Simulation summary

compound & symmetry & system & theory & remark & result \\
\hline
Mg$_2$Cd$_4$S$_5$Se & Cm, #8 & Al on the Cd site (AlCd) (site 2 of 4), 1 in 12 & BEEF-vdW & doubtful: it includes the strain energy of another functional's geometry & ΔE$_{sub}$ 0.2 eV \\
Hf8CN5 & P1 & - & DFT-LDA & - & D(E) averaged from about 0.4 eV below to about 0.4 eV above E$_F$ 0.469 states/eV per atom \\
TaSn$_3$S$_2$Se$_6$ & P2/m, #10 & nanosheet, 2 layers & rVV10 & - & D(E) averaged from about 0.2 eV below to about 0.2 eV above E$_F$ 0.189 states/eV per atom \\
La4SbP2Se & P2/m & neutral Sb-on-Se antisite, 32-atom cell & DFT-LDA & - & D(E) averaged from about 0.4 eV below to about 0.4 eV above E$_F$ 0.265 states/eV per atom \\